{"formula": "Ca2NiPtGa", "sg": "Imm2", "case": "at 3 GPa", "xc": "r2SCAN meta-GGA", "minimum optical phonon frequency ω_min at the Γ point (imaginary modes negative) [cm^-1]": 104.1}